Calculations on AlScN2 [No. 33] (under an applied pressure of 9 GPa) with DFT (LDA) (remark: doubtful: it includes the strain energy of another functional's geometry) yield a H − H(P4/mmm) of 54.95 meV atom⁻¹.